Computed values

compound; symmetry; functional; result
monoclinic PbTeS4; P2/m; r2SCAN+D3(BJ); volume 24.2 Å³/atom
ZrTaAl; P63/mmc; HSE06; density of states within about 0.2 eV of the Fermi level 0.236 states/eV per atom